Simulation summary

PBEsol gives SrMn2P2 (space group P-3m1) (on the lattice of CaMn2P2) a minimum optical phonon frequency ω$_{min}$ at the Γ point (imaginary modes negative) of 163.1 cm^-1.
PET-MAD-S 1.6 (machine-learned potential) predicts that TiVMoRuN$_2$ (space group C2, monoclinic) has a mean atomic volume of 11.3 Å3/atom.
evGW0@r2SCAN gives Sc$_3$Al$_2$N$_5$ (space group R$\bar{3}$m, rhombohedral) (+1% biaxial strain in the (0001) plane) a computed minimum direct band gap of 2.983 eV.
PBEsol gives NaKInGaF$_6$ (space group F$\bar{4}$3m, cubic) a K$_0$ of 48 GPa.
SG4 gives Mg$_2$SiGeBi$_4$ (space group I$\bar{4}$, tetragonal) (on the lattice of Mg2SiGeSb4) (remark: without LO-TO splitting) a highest Γ-point phonon frequency of 330 cm^-1.
MACE-MPA-0+D3(BJ) (machine-learned potential) predicts that BeCd3Se4 (space group P-43m) has a mean atomic volume of 25.2 Å3/atom.
PBEsol predicts that beta-molybdenum monoboride (space group Cmcm, orthorhombic) (+0.8% biaxial strain in the (001) plane) has a density of states N(E) averaged over approximately E$_F$ ± 0.2 eV of 0.465 states/eV per atom, an average band velocity magnitude at E$_F$ of 5.770 10⁵ m/s, a ΔE vs. the undeformed cell of 2.516 meV per atom and a mean in-plane stress σ$_∥$ (positive = tensile) of 4.831 GPa.
PBEsol predicts that NaAu$_2$AlF$_6$ (space group R$\bar{3}$, rhombohedral) has a CBM effective mass of 0.62 mₑ.
r2SCAN predicts that AlBP$_2$ (space group P$\bar{4}$m2, tetragonal) has a computed band gap E$_g$ of 0.95 eV.
r2SCAN+SOC gives L12 Fe$_3$Pt a net magnetization of 2.33 μB per atom. In experiments on it, the saturation moment per atom is 2.2 μB (Cu3Au (L1_2) type, ordered, extrapolated to 0 K, magnetization).
r2SCAN predicts that Y$_2$ScInO (space group P4/mmm, tetragonal) has an ab-plane electron-phonon resistivity at 300 K of 60.02 μΩ-cm, a c-axis electron-phonon resistivity at 300 K of 59.90 μΩ-cm, a λ$_{ep}$ of 0.932 and an electronic mean free path ℓ at 300 K of 2.951 nm.
DD-RSH-CAM predicts that Tl$_3$IBr$_2$ (space group Immm, orthorhombic) has a computed minimum direct band gap of 3.208 eV.
PET-OMAD-S (machine-learned potential) gives MgHgSi2P4 (space group I-4) a K$_0$ of 79 GPa.
r2SCAN predicts that MnIr$_8$ (space group I4/mmm, tetragonal) has a density of states N(E) averaged over approximately E$_F$ ± 0.2 eV of 0.760 states/eV per atom, a near-E$_F$ spin polarization of 4.02 % and a largest local magnetic moment (spin contribution) of 3.377 μB.
r2SCAN predicts that NbIrSn (space group F$\bar{4}$3m, cubic) (+0.8% biaxial strain in the (001) plane) has a crystallographic density D$_x$ of 11.14 g/cm³, a mean NN distance of 2.694 angstrom, a distance from niobium to the closest atom in its first coordination shell of 2.694 angstrom, a longest center-to-vertex distance in the Nb coordination polyhedron of 2.694 angstrom and a relative change in the (001) interplanar spacing of -0.768 %.
HSE06 gives BaZnTe2O7 (space group Ama2, #40) a computed band gap E$_g$ of 3.72 eV.
PET-OMat-S+D3(BJ) (machine-learned potential) predicts that AlGaN2 (space group P3m1) (1 + 1 superlattice) has a mean atomic volume of 11.0 Å3/atom.
PBEsol predicts that Nb$_3$Mo$_3$Ge$_2$Si (space group P$\bar{6}$2m, hexagonal) has a mean atomic volume of 15.5 Å3/atom.
rVV10 predicts that Na3Ba3AsSb2 (space group P-62m) has a ΔH$_f$ of -0.88 eV atom⁻¹.
HSE06 predicts that IrRh (space group R$\bar{3}$m, rhombohedral) has a density of states N(E) averaged over approximately E$_F$ ± 0.4 eV of 0.850 states/eV per atom.
r2SCAN gives Al$_5$PAs$_2$Sb$_2$ (space group Imm2, orthorhombic) a minimum optical phonon frequency ω$_{min}$ at the Γ point (imaginary modes negative) of 60.13 cm^-1.
HSE06 predicts that Co2B (space group I4/mcm) (+0.8% biaxial strain in the (001) plane) (remark: without LO-TO splitting) has a highest Γ-point phonon frequency of 694 cm^-1.
PBEsol gives Ba$_2$Co$_3$IrAs$_4$ (space group C222, orthorhombic) (remark: doubtful: it relaxed to a cell whose proportions differ from the given one's by over 8%) a mean atomic volume of 19.3 Å3/atom.
HSE06+D3 predicts that NBrCl (space group P$\bar{1}$, triclinic) (+0.8% biaxial strain in the (100) plane) has a computed band gap E$_g$ of 3.24 eV.